First-principles data

| Formula | Symmetry | System | Theory | Result |
|---|---|---|---|---|
| CrAs₂ (chromium diarsenide) | P6̄m2, No. 187 | - | PBEsol | bulk modulus B 111 GPa |
| GaAl₃P₃Sb | Cm, No. 8 | -3% uniaxial strain along [010] | GFN1-xTB (tight binding) | minimum optical phonon frequency ω_min at the Γ point (imaginary modes negative) 20.03 cm^-1 |
| Zn₂Y | Fd3̄m, No. 227 | - | r2SCAN | V/N 18.8 Å3/atom |
| Sc₂B₂O₄SeS | Cm, No. 8 | - | r2SCAN | average first-shell bond length around the Sc site 2.471 angstrom |